Task: estimate the DFT (r2SCAN) result for the (1 1 2) face of Gd₃Ni₂B₂N₃ (I4/mmm).
Answer: surface energy 1.37 J m⁻²

Task: estimate the r²SCAN+rVV10 result for the (01-12) surface of Cd13TeS12 (R-3).
Answer: surface energy 0.70 J m⁻²